Compound & Symmetry & System & Functional & Result \\
\hline
AuInBr4 & P3m1 & - & PBE+D3(BJ) & near-Fermi-level density of states (DOS, window half-width ≈ 0.2 eV) 1.122 states/eV per atom \\
Bi2RuFeO6 (bismuth ruthenium iron oxide) & No. 146 & uniaxial strain ∥ [0001]: +3%, transverse dimensions constant & DFT-LDA & near-Fermi-level density of states (DOS, window half-width ≈ 0.2 eV) 0.780 states/eV per atom; spin polarization ratio near the Fermi energy 20.82 %; maximum site-projected spin moment 3.563 μ_B \\
Ba2TiSnO6 (barium titanium tin oxide) & No. 123 & (100) biaxial strain, ε = +0.8% & GGA-PBEsol & total energy per atom referenced to zero strain 1.549 meV per atom; average in-plane stress (σxx + σyy)/2 (tensile > 0) 2.519 GPa \\
Ni3Sn2Sb2 (nickel tin antimonide) & No. 12 & +0.5% uniaxial strain parallel to [001] & GGA-PBE & near-Fermi-level density of states (DOS, window half-width ≈ 0.2 eV) 0.437 states/eV per atom; total energy per atom referenced to zero strain 0.167 meV per atom; uniaxial normal stress (compression negative) 0.507 GPa \\